{"compound": "gas-phase ion-pair formation e⁻ + WF5(NHtBu) → WF4(NHtBu)⁺ + F⁻ + e⁻", "method": "PBE0-D3(BJ)//ωB97X-D3(BJ)", "remark": "not checked against measurements", "0 K thermochemical threshold energy [eV]": 8.83}
{"compound": "reaction SeO3(g) + e⁻ → SeO2⁺(g) + O(g) + 2e⁻", "method": "CCSD(T)//ωB97X-D3(BJ)", "remark": "not checked against measurements", "0 K thermochemical threshold energy [eV]": 13.79}